Simulation summary

1. Mo$_2$C (Pnma): GAM D(E) averaged from about 0.4 eV below to about 0.4 eV above E$_F$ 0.540 states/eV per atom
2. HfZr$_3$Co$_4$Pd$_4$In$_4$ (P$\bar{4}$3m), constrained to the HfZr$_3$Co$_4$Ni$_4$In$_4$ lattice: mBEEF D(E) averaged from about 0.4 eV below to about 0.4 eV above E$_F$ 0.307 states/eV per atom, spin polarization near the Fermi level 35.87 %, maximum local spin moment 1.659 μB
3. Nb$_{15}$V (Cmmm): r²SCAN D(E) averaged from about 0.4 eV below to about 0.4 eV above E$_F$ 1.388 states/eV per atom
4. Ca2Nb2SnGe (Cmcm), -0.5% uniaxial strain along [010]: HSE06 D(E) averaged from about 0.4 eV below to about 0.4 eV above E$_F$ 0.523 states/eV per atom, total energy per atom referenced to zero strain 0.173 meV/atom, uniaxial stress (+ tensile, − compressive) -0.428 GPa